Calculated properties

crystal	case	theory	contrib. of named motion to band [%]
α-cristobalite SiO2(101) with 4.9 single silanols per nm²	band of the rock of CH2 bonded to two C (mixed with the rock of CH3 bonded to C; one mode per cell) at the reacting site before the step O-Ru(EtCp)* + N2H4 → O-Ru(NHNH2)* + EtCpH (earlier: Ru(EtCp)(dmpd) binds at O-H and loses dmpd as Hdmpd; dmpd = 2,4-dimethylpentadienyl), 1.6 nm² cell	r2SCAN+rVV10	48